DFT results

bare Ni(111), surface Ni atom (bonded to 9 Ni, and to Zn of the adsorbate; level with the adsorbate-free surface's top heavy atom; one of 3 alike) beside the adsorbed product of the step ZnEt2 → ZnEt* + Et*, coverage 1.20 per nm² by r2SCAN ΔSCF on r2SCAN+rVV10 geometries (remark: its lab check passed, but had no case like this; the product may have lower forms; about the mean of a spin-split line) => core-level Ni 2p3/2 binding-energy shift (relative to the substrate's own line) -0.16 eV, initial-state part of the Ni 2p3/2 shift (relative to the substrate's own line) -0.36 eV, final-state (screening) part of the Ni 2p3/2 shift (relative to the substrate's own line) 0.20 eV